First-principles data

Ag2SnSe2S in Cmc21 by HSE06+D3 → calculated Eg (direct) 0.98 eV, calculated band gap in the presence of spin-orbit coupling 0.89 eV, mass density 5.71 g cm⁻³, energy above the lowest-energy combination of other phases 49 meV/atom
ZnTiNb2O8 in C2/c by HSE06 hybrid DFT → calculated Eg (direct) 4.60 eV
BeCd₃Te₄ in P4̄3m, No. 215 by HSE06+D3 → calculated Eg (direct) 2.26 eV, calculated band gap in the presence of spin-orbit coupling 1.96 eV, mass density 5.93 g cm⁻³, energy above the lowest-energy combination of other phases 33 meV/atom
Ba(BrO3)2 in Fdd2 by HSE06 hybrid DFT → calculated Eg (direct) 6.21 eV
C₄CuN₄Pd in Cmcm, No. 63 by HSE06 hybrid DFT → calculated Eg (direct) 4.01 eV, calculated band gap in the presence of spin-orbit coupling 3.90 eV
barium stannate (BaSnO₃) in C2/c, No. 15 by HSE06 hybrid DFT → calculated Eg (direct) 3.91 eV; vs experiment: BaSnO3 (cubic perovskite, Pm-3m): smallest direct gap = 3.5 eV (approximate)
Ge₂O₆Ti in P4₂/mnm, No. 136 by HSE06 hybrid DFT → calculated Eg (direct) 3.28 eV
Ga₂O₇Si₂ in P2₁/c, No. 14 by r2SCAN0 → calculated Eg (direct) 7.23 eV, mass density 4.32 g cm⁻³, energy above the lowest-energy combination of other phases 30 meV/atom